First-principles data

In3IrLa3Ge2 [P-62m, No. 189] was studied in DFT-r2SCAN, where its nearest neighbours (Ir–In) equals 2.86 Å, its nearest neighbours (In–Ge) equals 2.95 Å and its nearest neighbours (La–Ir) equals 3.05 Å.
Rb6GeBr8 [R-3, No. 148] was studied in r2SCAN+SOC, where its valence spin splitting equals 0.00 meV, its valence spin splitting coefficient α equals 0.00 eV Å, its conduction split off energy equals 0.13 eV, its conduction spin splitting equals 0.00 meV and its conduction spin splitting coefficient α equals 0.00 eV Å.
Within DFT-r2SCAN, CuPtMg4 [I422, No. 97] is found to have a permittivity at 633 nm (ε1) of -18 and a permittivity at 633 nm (ε2) of 16.
MnN2H6F2 [C2/m, No. 12] was studied in r2SCAN+U+rVV10, where its quadrupole coupling size (N) equals 3.01 MHz, its highest NQR line (N) equals 2.37 MHz, its field gradient Vzz (F) equals -3.25 ×10²¹ V/m² and its field gradient's asymmetry (F) equals 0.82.
Ni6ScGe6 [Immm, No. 71] was studied in DFT-r2SCAN, where its absorption of a small sphere in water (400 to 700 nm) equals 14 μm²/μm³ and its absorption of a small sphere in water (700 to 1350 nm) equals 5.5 μm²/μm³.
The 193Ir Mössbauer resonance in Ir6RuLa12 [R-3, No. 148] was studied in DFT-r2SCAN, where its isomer shift against Ir metal (Ir) equals 3.16 mm/s.
Within DFT-r2SCAN, Pd2SmGe [Pnma, No. 62] is found to have an electrons per atom (filled shells, Ge 4p) of 3.0 and a band centre from the Fermi level (filled shells, Ge 4p) of -3.41 eV.
Within DFT-HSE06, C18H30N8NiO10 [P-1, No. 2] is found to have a computed band gap of 3.61 eV.
Pt6Co5V [Immm, No. 71] was studied in DFT-r2SCAN, where its energy of formation equals -0.25 eV/atom.
MoNpBa2O6 [I4/m, No. 87] was studied in r2SCAN+U shifted to the HSE06 gap, where its refractive index at long wavelengths equals 2.36, its electronic permittivity equals 5.57, its refractive index at 589 nm equals 2.96, its birefringence at long wavelengths equals 0.186, its birefringence at 589 nm equals 1.472 and its onset of direct absorption at 1 per μm equals 1.54 eV.
Within DFT-HSE06, Mn4Be3Si3O12Se [P-43n, No. 218] is found to have a computed band gap of 4.54 eV.
Within DFT-HSE06, CrBaLi3N3 [R-3, No. 148] is found to have a sizes of the largest moments within atomic spheres (Cr) of 0.68 μB.